Computed values

YLa3Sb4 (Cmmm, #65), neutral yttrium monovacancy, 32-atom simulation cell, with respect to the elemental phases | WC (remark: doubtful: it includes the strain energy of another functional's geometry) | energy of formation: 5.4 eV